## adsorbate-free Cu(110) surface, ordered monolayer of the carboxylic acid C7H6O2 (R-COOH → RCOO* + ½ H2, R = phenyl), 3.72 molecules per nm², 1 per cell
rev-vdW-DF2 results
remark: this kind of calculation missed its lab check; such changes were mostly too negative; a thicker slab binds a little more weakly
Φ_coated − Φ_uncoated: -0.50 eV

## freestanding (-111)-oriented monoclinic ZrO2 (P21/c) thin film with a thickness of 6 cation layers, bare, doped with 1 Y for Zr and 1 interstitial H per 44 Å² cell, dopants in the middle layers
r2SCAN on r2SCAN+rVV10 geometries results
remark: not checked against measurements
Y solution energy with bixbyite Y2O3 and H2O as sources and monoclinic ZrO2 as sink: 0.080 eV per Y
vacuum-level step change abs(ΔE_vac(doped) − ΔE_vac(undoped)): 0.15 eV

## SiH3N(CH3)2 adsorbed on Si-terminated Mo3Si(110) precovered with 16.3 O per nm², 1.35 nm² cell
rev-vdW-DF2 results
remark: the surface itself rearranges; the layer rearranges into a lower form than its reference; it may split as it lands; the search may have missed a lower arrangement of the layer; may include a further rebuilding of the surface
Bader net charge Q_ads: 0.11 e
work function shift upon adsorption: -1.64 eV
largest harmonic frequency of the adsorbed species: 3056 1/cm

## 180-degree domain wall lying in (100) in ferroelectric Pca21 Hf0.5Zr0.5O2, with the tetragonal pattern kept and the polar layers shifted by half a cell, cations ordered in planes that alternate along a
HSE06 on r2SCAN+rVV10 geometries results
remark: not checked against measurements; no true barrier, as the top lies below an end in this method
domain-wall migration barrier for a one-step shift of the whole wall, with O staying in its cation tetrahedron: -3.3 mJ/m²

## bare GaAs(110) surface, band of the symmetric C-H stretch of CH3 bonded to Si (3 modes per cell) at the reacting site after the step SiMe3(NMe2) → SiMe3* + NMe2*, 1.4 nm² cell
rev-vdW-DF2 results
remark: the product may have lower forms
ω_harm (intensity-weighted mean): 2912 1/cm

## oxygen vacancy (V_O) in the vicinity of the Al2O3/Si(001) interface, 0.5 Å into the amorphous Al2O3 from interface 2, the lower (001) face of Si against Al2O3, at a site bonded to 1 Al + 1 Si, Fermi level at the VBM of Si, against O2 molecules
DFT-r2SCAN results
remark: one site in one model; includes a wider rearrangement of the stack; not checked against measurements
formation energy (q = +1): 6.25 eV

## Ti2AlC in P63/mmc, Cd migration by the vacancy mechanism, on Al's site, paired with a vacancy of Al
DFT-r2SCAN results
remark: not checked against measurements; activation energies built on it missed their lab check
barrier to migration parallel to the (001) plane: 0.85 eV
energy of the highest solute–vacancy exchange transition state above the lowest-energy solute–vacancy pair: 0.59 eV

## amorphous form of ZrF4, reaction Zr(PMe3)* + 4 F* → Zr vacancy + ZrF4(PMe3)(g) at a top Zr atom (originally bonded to 6 F), 1.39 nm² cell
r2SCAN+rVV10 results
remark: not checked against measurements; one site of one small amorphous model
energy required for desorption of the etch product: 3.56 eV